DFT results

MgSiF6 [R-3], gap: HSE06, wavelength: 157, thickness: 500 by r²SCAN with independent particles and HSE06's gap, at 157 nm => index of refraction at λ = 157 nm (if hν is below the direct bandgap) 1.42, double refraction at 157 nm (if that is longer than the direct-gap wavelength) 0.001
SrCaSi$_2$F$_{12}$ [R$\bar{3}$m], gap: G0W0, wavelength: 157, thickness: 500 by r²SCAN with independent particles and G0W0's gap, at 157 nm => index of refraction at λ = 157 nm (if hν is below the direct bandgap) 1.45, double refraction at 157 nm (if that is longer than the direct-gap wavelength) 0.021